According to PBE0-D3(BJ)/SMD//B3LYP-D4, Si–N bond cleavage in Si(NHSiH₃)(NH₂)₂-NHSiH₃ (a silicon nitride cluster model) by HF₂⁻ with NH₄⁺ in aqueous solution (3 further explicit waters, etchant at 1 mol/L, its parts already together, associative path) (remark: this method missed its lab check; in ωB97M-V/SMD it lies below a neighboring minimum, so is no barrier from that side) has a Gibbs free energy of the fourth transition state (H transfer) relative to the separated reactants at 25 °C of -19.5 kJ mol⁻¹.
At the PBE0-D3(BJ)/SMD//B3LYP-D4 level, H₃O⁺-mediated Si–N hydrolysis in the SiN_x cluster model SiF₃-N(SiH₃)₂ in aqueous acid (2 further explicit waters, etchant at 1 mol/L, associative path) (remark: this method missed its lab check) shows a G_rel of the 4th TS (Si–N bond-breaking step, 25 °C, separated reactants as reference) of 44.0 kJ mol⁻¹ and a ΔG(separated reactants → product complex) at 25 °C of -10.2 kJ mol⁻¹.
At the DLPNO-CCSD(T)/CBS//B3LYP-D4 plus ωB97M-V/SMD solvation level, aqueous-phase scission of the silicon–nitrogen bond in SiF₃-NHCH₃ (a molecular model for SiCN) by the HF₂⁻ ion (3 further explicit waters, etchant at 1 mol/L, associative path) (remark: this method missed its lab check) shows a G_rel of the 4th TS (Si–N bond-breaking step, 25 °C, separated reactants as reference) of -56.2 kJ mol⁻¹ and a ΔG(separated reactants → product complex) at 25 °C of -108.1 kJ mol⁻¹.
At the DLPNO-CCSD(T)/CBS//B3LYP-D4 plus ωB97M-V/SMD solvation level, water-induced Si–O bond scission in aqueous SiF₃-OSiH₃ (a molecular model of SiO₂) (2 further explicit waters, in pure water, associative path) (remark: this method missed its lab check) shows a G_rel of the 4th TS (Si–O bond-breaking step, 25 °C, separated reactants as reference) of 41.4 kJ mol⁻¹ and a ΔG(separated reactants → product complex) at 25 °C of 37.4 kJ mol⁻¹.
At the ωB97M-V/SMD//B3LYP-D4 level, aqueous-phase scission of the silicon–oxygen bond in SiF₃-OSi(OH)₃ (a molecular model for SiO₂) by H₃PO₄ (6 further explicit waters, etchant at 1 mol/L, associative path) (remark: this method missed its lab check) shows a Gibbs free energy of TS4 (Si–O cleavage and H transfer) relative to the separated reactants at 25 °C of 38.3 kJ mol⁻¹ and a ΔG(separated reactants → product complex) at 25 °C of 19.2 kJ mol⁻¹.
According to PBE0-D3(BJ)/SMD//B3LYP-D4, the aqueous cleavage of the Ge-O bond of GeF₃-OSi(OH)₃ (a cluster model of a silicate of Ge) by water (3 further explicit waters, in pure water, associative path) (remark: this method missed its lab check; in ωB97M-V/SMD it lies below a neighboring minimum, so is no barrier from that side) has a Gibbs free energy of the fourth transition state (H transfer) relative to the separated reactants at 25 °C of -17.0 kJ mol⁻¹.
According to ωB97M-V/C-PCM//B3LYP-D4, the rupture of the Si–N linkage of Si(NH₂)₃-N(SiH₃)₂, a molecular model of silicon nitride, by HF together with H₃PO₄ in aqueous medium (3 further explicit waters, etchant at 1 mol/L, its parts already together, associative path) (remark: this method missed its lab check) has a G_rel of the 4th TS (Si–F bond-breaking step, 25 °C, separated reactants as reference) of -13.8 kJ mol⁻¹, a relative Gibbs energy of intermediate 4 (adduct, 25 °C, separated reactants taken as zero) of -19.1 kJ mol⁻¹, a free-energy difference at 25 °C (fifth intermediate, an adduct, minus separated reactants) of -43.4 kJ mol⁻¹, a Gibbs free energy change ΔG from the free reactants to the 6th intermediate (adduct) at 25 °C of -96.7 kJ mol⁻¹, a Gibbs free energy of TS7 relative to separated reactants (Si–O cleavage, 25 °C) of -20.4 kJ mol⁻¹ and a ΔG(INT7) vs. separated reactants (adduct, 25 °C) of -44.2 kJ mol⁻¹.
At the LC-ωPBE-D3(BJ)/SMD//B3LYP-D4 level, the aqueous cleavage of the Si-Ge bond of SiF3-Ge(GeH3)3 (a cluster model of SiGe) by HF2⁻ (3 further explicit waters, etchant at 1 mol/L, associative path) (remark: this method missed its lab check; in ωB97M-V/SMD it lies below a neighboring minimum, so is no barrier from that side) shows a Gibbs free energy of the fourth transition state (H transfer) relative to the separated reactants at 25 °C of 2.1 kJ mol⁻¹.
At the DLPNO-CCSD(T)/CBS//B3LYP-D4 plus ωB97M-V/SMD solvation level, the breaking in water of the silicon–oxygen bond of SiF₃-OSiH₃, a cluster mimicking SiO₂, by NH₂OH binding through its own oxygen (3 further explicit waters, etchant at 1 mol/L, associative path) (remark: this method missed its lab check; in ωB97M-V/SMD it lies below a neighboring minimum, so is no barrier from that side) shows a ΔG(isolated reactants → TS4 with 2 H transfers) at 25 °C of 38.4 kJ mol⁻¹ and a Gibbs free energy of TS5 (H transfer) relative to the separated reactants at 25 °C of 34.2 kJ mol⁻¹.
According to r2SCAN-D4/SMD//B3LYP-D4, aqueous-phase Ge–N bond scission by F⁻ in the model cluster GeF₃-NHGe(OH)₃ for the oxidised surface of germanium nitride (3 further explicit waters, etchant at 1 mol/L, associative path) (remark: this method missed its lab check) has a G_rel of the 4th TS (Ge–N bond-breaking step, 25 °C, separated reactants as reference) of -60.2 kJ mol⁻¹ and a ΔG(separated reactants → product complex) at 25 °C of -99.2 kJ mol⁻¹.
At the r2SCAN-D4/SMD//B3LYP-D4 level, the H₃O⁺-assisted cleavage of the Si–N bond of Si(NH₂)₂(OH)-N(SiH₃)₂ (a Si3N4 model cluster) by H₃PO₄ in water (3 further explicit waters, etchant at 1 mol/L, its parts already together, associative path) (remark: this method missed its lab check) shows a Gibbs free energy of the fourth transition state (H transfer) relative to the separated reactants at 25 °C of -35.7 kJ mol⁻¹, a relative Gibbs energy of intermediate 4 (adduct, 25 °C, separated reactants taken as zero) of -69.7 kJ mol⁻¹, a G(TS5, Si–N cleavage) − G(separated reactants) at 25 °C of -56.0 kJ mol⁻¹ and a ΔG(separated reactants → product complex) at 25 °C of -114.6 kJ mol⁻¹.
According to LC-ωPBE-D3(BJ)/SMD//B3LYP-D4, the aqueous cleavage of the Si-O bond of Si(OH)3-OHf(OH)3 (a cluster model of a silicate of Hf) by H3PO4 (3 further explicit waters, etchant at 1 mol/L, associative path) (remark: this method missed its lab check; includes the metal's uptake of water; the metal may hold too few waters; forms with a further bridge, which can be much lower, were left out) has a G_rel of the 4th TS (Si–O bond-breaking step, 25 °C, separated reactants as reference) of 2.4 kJ mol⁻¹.